Calculated properties

r2SCAN+rVV10 run on Al5Si (P-62m, hexagonal), (10-10) surface plane, 16.9 Å thick finished: work function = 4.21 eV